DFT results

At the HSE06 (relaxed in HSE06) level, a substitutional nitrogen impurity (N_O) in amorphous InGaZnO₄ prepared by melt quenching at 3 K/ps (mean across sites) (remark: a learned potential made the glass; not checked against measurements, and a related check on crystals missed) shows an effective U parameter (correlation energy) of -0.03 eV.
According to r²SCAN, Si on C's site near the interface of SiO2 on the polar faces of 4H-SiC (0.4 Å into the 4H-SiC from interface 2, the C face, (000-1), of 4H-SiC against SiO2, at a site bonded to 4 Si) (remark: one site in one model; the same calculation in HSE06 missed its lab check) has an effective Hubbard correlation energy U of the defect at charge 0 of 3.98 eV.